Computed values

Calculations on polar orthorhombic (Pca21) ZrO2 with Sc on 6.25% of the cation sites and compensating vacancies on 1.56% of the O sites ((111) film at -1% biaxial strain, one quasi-random Zr30Sc2O63 cell, uniform polarization reversal through the tetragonal structure) with r2SCAN+rVV10 (remark: not checked against measurements) yield a ΔE(reversed − initial), same dopant site occupancy of 2.8 meV per formula unit, a half of the polarisation reversal 2P_s along the c-axis of 51.4 μC cm⁻² and an out-of-plane spontaneous polarization of 30.2 μC cm⁻².

Calculations on anti-aligned bilayer HfSe2 under interlayer sliding (initial stacking AbC AcB, final stacking AbC BaC) (at -4% biaxial strain, sites lettered from the bottom, anions in capitals) with DFT-LDA (remark: not checked against measurements) yield an in-plane lattice constant held at that of the equally strained single layer of 3.527 Å, a 2D elastic stiffness c11 (single layer) of 62.1 N/m and a 2D elastic stiffness c12 (single layer) of 9.4 N/m.

Calculations on an N vacancy in a TaN(001)/amorphous HfO2/TaN(001) stack with 4.8 more O per nm² (4.4 Å inside the electrode from interface 1, at a site bonded to 6 Ta, 8.0×10¹³ per cm²) with DFT (PBEsol) (remark: one site in one model; only its sign was checked against measurements) yield a Δφbn (positive if EWF rises) of -0.02 eV.

Calculations on the gas-phase reaction TiEtCl3 → TiEtCl2 + Cl with r2SCAN-D4//PBE0-D3(BJ) yield a BDE_298 of 434.8 kJ/mol.

Calculations on the gas-phase reaction IrBr3 → IrBr2 + Br with r2SCAN-D4//PBE0-D3(BJ) (remark: not checked against measurements; a ground state's spin is unsure; spin-orbit coupling is treated only roughly) yield a BDE_298 of 223.5 kJ/mol.

Calculations on an In atom (bonded to 6 O at 2.07 to 2.38 Å) in amorphous In-Ga oxide (In:Ga = 3:1) (defect-free, quenched sample 2) with HSE06 on r2SCAN geometries (remark: such values missed their lab check, which had only other elements; a learned potential made the glass) yield a C_Q(¹¹⁵In) of 120 MHz.

With optB88-vdW//rev-vdW-DF2, we obtain for NH2* → NH* + H* on Ru(0001) at a NH precoverage of 9.8 nm⁻² (1.02 nm² cell) (remark: not checked against measurements; the layer rearranges into a higher form than its reference, and a lower one may exist) a ΔrE for separately adsorbed species of 0.17 eV.

With ωB97M-V//ωB97X-D3(BJ), we obtain for the abstraction GaF3(g) + CH3(g) → GaF2(g) + CH3F(g) an enthalpy of reaction at 298 K of 40.7 kJ/mol, a ΔrG(100 °C, 1 bar) of 35.6 kJ/mol, a ΔrG(200 °C, 1 bar) of 34.9 kJ/mol, a ΔrG(300 °C, 1 bar) of 34.5 kJ/mol and a ΔrG(400 °C, 1 bar) of 34.3 kJ/mol.

With DFT (r2SCAN), we obtain for Mo interstitial in a-Ta50C25N25 (relaxed from the largest voids, mean over sites) (remark: a learned potential made the glass) an atoms-in-molecules (AIM) charge on Mo in its relaxed site of 0.63 e, a Mo Bader volume at the local minimum of 13.9 Å3, a Mo magnetic moment at the energy minimum of 0.0 μB and a shortest Mo–X distance (X = any atom), relaxed geometry of 2.11 Å.

Calculations on the TiCl4* + AlH2* ⟶ AlH2Cl* + TiCl3* step at the Al-terminated γ-TiAl (110) slab with harmonic transition-state theory on optB88-vdW//rev-vdW-DF2 (remark: the same calculation in rev-vdW-DF2 missed its lab check on barriers; a bond is so stretched that an adsorbate may be little more than its pieces) yield a log10 of the site-normalized backward rate constant in s⁻¹ at unit coverages, 300 °C of 9.1.

With DFT (r2SCAN), we obtain for the H-O pair (H_{i}–O_{i}) in hexagonal La2O3 (in its lowest form at each charge) (remark: the same atoms are lower as another defect; the pair may not be bound; the supercell may bias an open shell's anisotropy; not checked against measurements) a change in formation energy per unit tensile biaxial strain in the (001) plane for charge state +2 with the Fermi level at the valence band maximum of -105 meV/%, a minimum ∂E_form/∂ε over orientations, uniaxial tension along [100] with lateral relaxation, charge state +2, Fermi level at Ev of -42 meV/% and a maximum strain derivative of the defect formation energy over orientations, uniaxial tension along [100], charge state +2, Fermi level at the VBM of -1 meV/%.

With DFT (PBEsol), we obtain for the band of the C-H stretch of CH3 bonded to N (mixed with the symmetric C-H stretch of CH3 bonded to Si; the 2nd highest in wavenumber of 3 such; one mode per cell) at the reacting site after the step SiMe3(NMe2) → SiMe3* + NMe2* on bare monoclinic HfO2(-111) (1.3 nm² cell) (remark: such values missed their lab check in r2SCAN+rVV10; the product may have lower forms) a harmonic frequency of 2938 cm⁻¹.

With scalar-relativistic LDA, we obtain for a two-atom system of uncharged Ti and Bi in free space (lowest electronic state found, head-on collision, by centre-of-mass energy) (remark: not checked against measurements; lacks spin-orbit coupling, which matters here) a minimum internuclear distance at a collision energy of 1 eV of 1.930 Å, a minimum internuclear distance at a collision energy of 3 eV of 1.857 Å, a minimum internuclear distance at a collision energy of 10 eV of 1.688 Å, a minimum internuclear distance at a collision energy of 30 eV of 1.455 Å and a minimum internuclear distance at a collision energy of 100 eV of 1.166 Å.

Calculations on the reaction N-H* + Si(nPr)(OMe)3 → N-Si(nPr)(OMe)2* + MeOH (Si(nPr)(OMe)3 = trimethoxy(propyl)silane) on AlN(0001) with 75% of the surface Al atoms bearing NH2 and 25% bearing NH3 (1.00 nm² cell, gas at 10 Pa) with transition-state theory on optB88-vdW//r2SCAN+rVV10 (remark: r2SCAN+rVV10 missed its lab check on sticking probabilities; a higher saddle may lie on the way; the polar slab has an unscreened field) yield a log10 of the site-normalised net rate (s⁻¹) at 150 °C, parallel reactions not considered of -13.8, a log10 of the site-normalised net rate (s⁻¹) at 250 °C, parallel reactions not considered of -12.0, a log10 of the site-normalised net rate (s⁻¹) at 350 °C, parallel reactions not considered of -10.8 and a log10 of the site-normalised net rate (s⁻¹) at 450 °C, parallel reactions not considered of -10.0.

Calculations on the reaction O-H* + PH3 → O-PH2* + H2 on a-Si2N2O (NH2: 1.7 nm⁻², OH: 3.4 nm⁻², NH: 3.4 nm⁻²) (1.18 nm² cell) with ωB97M-V//r2SCAN+rVV10 (remark: not checked against measurements; its edge-sharing tetrahedra may be unusually reactive; one patch of a glass that a learned potential made; the gaseous product is hardly bound there; the slab has a lower form) yield an energy of the adsorbed products relative to the separated reactants of 0.25 eV.

With r2SCAN on r2SCAN+rVV10 geometries, we obtain for a C atom (in C12H31N4W; bonded to 3 H and N; C-N 1.47 Å; one of 2 alike) of reacted W(NtBu)2(NMe2)2 (turned into C12H31N4W (with H from the slab, on O)) on (0001) face of low quartz (α-SiO2), terminated by geminal silanols at 9.7 per nm² (coverage 0.70 per nm²) (remark: other products may be lower) a ground-state q_Bader(C) of 0.31 e, a final-state Bader charge of C, including the core-hole charge of -0.80 e, an adsorbate Bader electron gain in the core-hole state (overstates charge transfer) of 0.07 and a range of initial-state C 1s core-level shifts among like atoms (max − min) of 0.10 eV.